DFT results

| crystal | method | energy difference ΔE with respect to the starting configuration [eV] |
|---|---|---|
| InAs: the InAs(110) surface with 1 O and 2 S added, structure f931d9 | PBEsol | 1.07 |
| Si: silicon with 1 Ga added and 3 Si removed, structure a61d09 | PBEsol | -0.52 |
| GaN: GaN with 1 C, 1 Si and 2 H added, and 1 Ga removed, in charge state +2, structure 075f81 | r2SCAN | -4.42 |
| Ge: germanium with 1 O, 2 P and 1 H added, and 2 Ge removed, in charge state +1, structure 469e57 | PBEsol | 0.68 |
| TiN: the TiN(001) surface with 3 Al added and 1 N removed, structure be9cb3 | PBEsol | 1.70 |
| SiO2: α-quartz with 1 Al, 1 N and 1 H added, and 2 O and 1 Si removed, in charge state +2, structure 2e6541 | PBEsol | -1.91 |
| SiC: 4H-SiC with 2 N and 1 H added, and 3 C removed, in charge state +1, structure 2debac | PBEsol | -0.38 |
| Ru: the Ru(0001) surface with 2 O and 1 H added, structure b42e0d | r2SCAN | -0.91 |
| HfO2: monoclinic HfO2 with 1 C and 2 F added, structure ebe9c8 | PBEsol | -3.10 |
| BN: monolayer hexagonal BN with 1 C, 1 O and 1 H added, and 1 B and 2 N removed, structure 02f426 | PBEsol | -1.45 |
| ZrO2: monoclinic ZrO2 with 1 N, 1 Ti and 1 H added, and 1 Zr removed, in charge state −2, structure 84a7e1 | PBEsol | -2.26 |
| MoS2: monolayer MoS2 with 1 Mo, 1 N and 2 O added, and 2 S removed, structure b62da7 | PBEsol | 0.65 |
| MgO: MgO with 1 B, 1 O and 2 H added, and 2 Mg removed, in charge state −1, structure aa66d3 | PBEsol | -0.16 |
| C: diamond with 4 H added, in charge state −1, structure b1f3a4 | PBEsol | -5.15 |
| WS2: monolayer WS2 with 1 O and 2 H added, and 2 W removed, structure 11471d | PBEsol | 0.85 |
| WSe2: monolayer WSe2 with 1 Au, 1 F and 2 W added, and 3 Se removed, structure dd4c5a | PBEsol | -0.12 |